First-principles data

PBE0 run on titanium(IV) oxide (TiO2) (P42/mnm), using the GeO2 cell parameters finished: calculated band-gap energy = 4.40 eV; vs experimental value: unstrained TiO2 (rutile, P42/mnm): band gap = 3.1 eV (nominal reported gap)
RPBE+D3 run on stannite Cu2CdSiTe4 (I-42m) finished: calculated band-gap energy = 0.47 eV
HSE06@PBE run on Bi1 Ge1 Sb1 Te4, freestanding sheet, uniaxially strained in-plane by +4%, normal to a shortest lattice vector finished: calculated band-gap energy = 0.88 eV
r2SCAN0 run on Pb1 S2 Zn1 (R-3m) (remark: doubtful: the step to a band edge, which was taken from another method's bands, may not hold here) finished: calculated band-gap energy = 1.38 eV
r2SCAN+D3(BJ) run on BiSbSe3 (Cm), at 6 GPa (remark: doubtful: so small a gap may close between the k-points) finished: calculated band-gap energy = 0.04 eV
PBE0 run on wurtzite mercury(II) sulfide (remark: doubtful: the run may have ended in a false, metastable or unconverged electronic or spin state) finished: calculated band-gap energy = 0.00 eV; vs experimental value: HgS (α (trigonal)): band gap = 2.0 eV
PBE0@PBE run on TaNbSe5 (Pmn21) finished: calculated band-gap energy = 2.22 eV
WC run on Ag2 Mg1 Sc1 (Fm-3m) finished: calculated band-gap energy = 0.00 eV
DFT-PBE run on cubic lead(II) titanate (Pm-3m) finished: calculated band-gap energy = 1.57 eV
DFT (LDA) run on LiMgGa2Ge2 (P3m1), +2.25% shear strain between [0001] and [1-100] finished: calculated band-gap energy = 0.00 eV
r2SCAN+rVV10 run on Ge4 Ni1 Ru1 (R-3m) finished: calculated band-gap energy = 0.00 eV
HSE06@PBE run on indium trifluoride (InF3) (R-3c) finished: calculated band-gap energy = 6.36 eV; vs experimental value: band gap = 8.2 eV
AM05 run on C1 Ge2 Si1 (R3m), at 9 GPa finished: calculated band-gap energy = 0.00 eV
DFT-HSE06 run on Br1 Cl1 N2 Ti2 (Pmm2) finished: calculated band-gap energy = 1.58 eV
DFT-HSE06 run on 2H-Si0.5Ge0.5 finished: calculated band-gap energy = 1.02 eV; vs experimental value: Si0.5Ge0.5 (alloy, amorphous): optical gap = 1.45 eV (film, hydrogenated a-Si,Ge:H, about 50 at.% Ge, glow discharge, Tauc plot)
HSE06@PBE run on GeSiO4 (C2), +1.5% biaxial strain in the (001) plane, other dimensions held finished: calculated band-gap energy = 6.04 eV